orthorhombic cobalt hafnium tin oxide CoHfSnO6 (space group P212121, orthorhombic)
functional: r2SCAN+U+rVV10
atomic volume: 11 Å³/atom

orthorhombic Rb3AsTeSeS2 (space group Pnma, orthorhombic)
functional: hybrid DFT (HSE06)
atomic volume: 38 Å³/atom

MoGe3P5 (space group P21/m)
functional: r2SCAN+rVV10
atomic volume: 20 Å³/atom

triclinic ScGeNbO6 (space group P-1, triclinic)
functional: DFT (r2SCAN)
atomic volume: 11 Å³/atom